DFT results

## post-aragonite BaCO3, Ba-site K, growth conditions giving the lowest defect formation energy
r2SCAN with HSE06 band edges results
remark: further charges may be stable
E_form at the VBM (q = 0): 0.75 eV
E_form at the VBM (q = -1): 2.01 eV

## O2TeY2 [I4/mmm, no. 139], electron self-trapping
DFT (r2SCAN) results
remark: no self-trapped carrier was found
polaron binding energy: 0.00 eV

## luzonite-type AlAs4Ga3, antisite Ga on the Al sublattice, growth conditions giving the lowest defect formation energy
r2SCAN with HSE06 band edges results
E_form at the VBM (q = 0): -0.03 eV

## BaFGaO4Sr2 [I4/mcm, no. 140]
DFT (r2SCAN) results
shortest Ga–O bond length: 1.86 angstrom
shortest Sr–O bond length: 2.46 angstrom
shortest Sr–F bond length: 2.57 angstrom
shortest Ba–F bond length: 2.86 angstrom

## InP [F-43m], O migration by the interstitial mechanism, zinc-blende, charge 0
hybrid DFT (HSE06) results
3D migration energy barrier E_m: 2.48 eV

## anatase TiO2 [I41/amd], F on O's site next to Mg on Ti's site
hybrid DFT (HSE06) results
remark: the host may rearrange around F_O–Mg_Ti(+1); the host may rearrange around Mg_Ti(+2)
association energy (> 0 is attractive) for Fermi level at the host's own trapped hole's level: 0.06 eV

## CsSbF6 [R-3], O on F's site
hybrid DFT (HSE06) results
(+1/0) thermodynamic transition level above the valence band edge: 1.70 eV
(+1/0) thermodynamic transition level below the conduction band edge: 6.16 eV
(0/−1) thermodynamic transition level above the valence band edge: 5.20 eV
(0/−1) thermodynamic transition level below the conduction band edge: 2.65 eV

## BIr6Zr2 [Fm-3m, no. 225], (1 1 1) surface, top layer ZrIr3, then B
DFT (r2SCAN) results
work function: 5.2 eV

## HoRh2Si2 [I4/mmm], (103) surface, ending in Rh over Si
DFT (r2SCAN) results
change in distance of the outermost Rh atoms from the slab midplane on relaxation: -0.21 angstrom

## BaCaFe4O8 [P-31m, no. 162], (10-10) surface, top layer BaCaO2, then Fe2O3, from the bulk band edges
r2SCAN+U results
conduction band minimum below the vacuum level: 1.5 eV

## orthorhombic Ni3Sb, neutral Ni vacancy, 2a position, fractional coordinates 0.25, 0.25, 0.18, nickel-rich environment
DFT (r2SCAN) results
formation energy before relaxation: 0.22 eV
total moment difference (final − initial): 0.0 Bohr magnetons

## CaO4Sc2 [Cmcm, no. 63], O-site F, Wyckoff site 4c, atomic coordinates 0, 0.45, 0.25
r2SCAN with HSE06 band edges results
remark: further charges may be stable
N_unpaired (q = +1): 0.00
N_unpaired (q = 0): 1